Calculated properties

Q: What does TASK give for a vacant O site near the interface of (001)-oriented monoclinic HfO2 on amorphous SiO2 (6.2 Å into the amorphous SiO2 from interface 1, at a site bonded to 2 Si) (remark: one site in one model; shallow levels aren't counted; includes a wider rearrangement of the stack)?
A: The lowest-formation-energy charge state at the VBM of monoclinic HfO2 is 2 e and the defect charge state favoured when the Fermi level sits at the conduction-band minimum of m-HfO2 is 0.00 e.